Calculated properties

- Ni<sub>3</sub>RuLa<sub>2</sub>Si<sub>4</sub> (space group P-4m2, #115), Fe<sub>Ru</sub> center, 1 in every 4 substituted: HSEsol electronic DOS in a window of about ±0.4 eV centered on the Fermi energy 0.336 states/eV per atom
- Cs3RbCu2P2 (space group Pm): DD-r²SCANH theoretical largest energy gap near the Fermi level 1.889 eV, theoretical HOMO-LUMO gap 1.889 eV
- Ca<sub>2</sub>RbCs<sub>3</sub>H<sub>8</sub> (space group Amm2, #38): HSE mass density 2.944 g/cm³, mean nearest-neighbour distance 2.531 angstrom, a-axis lattice constant 6.481 angstrom, b 6.478 angstrom, length of lattice vector c 15.38 angstrom, average nearest-neighbor distance around Cs (CN = 9) 3.229 angstrom
- Al<sub>3</sub>IrTi (space group Pm-3m, #221), neutral V<sub>Ti</sub> center, 30-atom supercell, referenced to the pure elements: r²SCAN energy of formation -0.24 eV
- SnCdS<sub>2</sub> (space group P4/mmm, #123), neutral Cd<sub>i</sub> center, 32-atom supercell, referenced to the pure elements: PET-OMat-S (machine-learned potential) (remark: doubtful: it includes the strain energy of another functional's geometry) energy of formation 2.56 eV
- Al<sub>3</sub>CuNiPt (space group P3m1, #156), Cd<sub>Cu</sub> center, 1 in every 6 substituted: PET-OMAD-S (machine-learned potential) energy of substitution 1.51 eV
- ScFe4Ga (space group F-43m), neutral Sc vacancy, 24-atom cell: HISS electronic DOS in a window of about ±0.4 eV centered on the Fermi energy 0.348 states/eV per atom, spin polarization ratio near the Fermi energy -15.23 %, total magnetic moment per cell 44.89 μB, largest local spin magnetic moment μ<sub>spin</sub> 3.092 μB
- SrPd2Al (space group Pmmn), (100) surface, 8.6 Å film: r²SCAN+rVV10 electronic DOS in a window of about ±0.2 eV centered on the Fermi energy 0.406 states/eV per atom